DFT results

Sr2ZnSbO6 (space group I4/m) / DFT (r2SCAN) / density of states at the Fermi level with spin-orbit coupling 0.55 per eV per atom